DFT results

Si/Sn co-doped tetragonal ZrO2 (P42/nmc) with 3.12% Si and 3.12% Sn on the cation sites, unstressed, disorder represented by a single Zr30SiSnO64 quasirandom cell by r²SCAN+rVV10 -> effective coordination number of Si 4.0, mean bond length of Si 1.675 Å, effective coordination number of Zr 6.5, mean bond length of Zr 2.145 Å, effective coordination number of Sn 5.7, mean bond length of Sn 2.068 Å